Simulation summary

At the ωB97M-V/SMD//B3LYP-D4 level, the first activated complex formed as HF splits the indium–oxygen bond of In(OH)F(H2O)-OIn(OH)2(H2O) (a cluster mimicking In2O3) in aqueous solution (3 further explicit waters, etchant at 1 mol/L, a path on which the metal first binds the new group; at this point: In-F forms) shows an In-F WBO (bond being formed) of 0.18.